First-principles data

Task: estimate the transition-state theory on r2SCAN+rVV10 result for tetrakis(dimethylamido)zirconium adsorbed on a full inhibitor layer of bis(dimethylamino)dimethylsilane (bound by SiMe2(NMe2)2 → SiC4H12N* + C2H6N*; 1.3 per nm²) on bare W(110) surface (surface cell area 1.48 nm²) (remark: not checked against measurements; with estimated vibrations).
Answer: Arrhenius activation energy E_a,des for desorption of the intact molecule, T = 250 °C 0.68 eV, log10(ν_des / s⁻¹) for desorption of the intact molecule at 250 °C 19.0, log10 of the molecular desorption rate constant in s⁻¹ at 150 °C 10.8 and log10 of the molecular desorption rate constant in s⁻¹ at 250 °C 12.4

Task: estimate the transition-state theory on rev-vdW-DF2//r2SCAN+rVV10 result for RuO4 adsorbed on a full inhibitor layer of pivalic acid (bound by tBuCOOH + NH2* → C5H9O2* + NH3; 3.4 per nm²), less one molecule per cell, on amorphous Si₃N₄ surface with 4.3 NH₂ nm⁻² and 4.3 NH nm⁻² (surface cell area 1.16 nm²) (remark: not checked against measurements; one patch of a glass that a learned potential made; the slab has a lower form; with estimated vibrations).
Answer: Arrhenius activation energy E_a,des for desorption of the intact molecule, T = 250 °C 0.48 eV, log10 of the molecular desorption rate constant in s⁻¹ at 150 °C 9.7, log10 of the molecular desorption rate constant in s⁻¹ at 250 °C 10.8 and log10 of the molecular desorption rate constant in s⁻¹ at 350 °C 11.5